Simulation summary

Within rMGGAC, Y$_2$GeBr$_2$ [R$\bar{3}$m] is found to have a harmonic average of the effective mass of holes over crystal directions of 0.869 mₑ.
Within mBEEF, LaYSe$_3$ [Pnma] is found to have a harmonic average of the effective mass of holes over crystal directions of 0.523 mₑ.
SrSn$_2$Te$_3$ [P$\bar{3}$m1] was studied in rev-vdW-DF2, where its harmonic average of the effective mass of holes over crystal directions equals 0.133 mₑ, its VRH shear modulus G equals 24.81 GPa, its polycrystalline Young's modulus (Hill) equals 61.58 GPa, its elastic stiffness constant C$_{11}$ equals 70.15 GPa and its elastic stiffness constant C$_{12}$ equals 17.62 GPa.
PbZn$_2$SeTe$_2$ [Cm] was studied in AM05, where its harmonic average of the effective mass of holes over crystal directions equals 0.382 mₑ.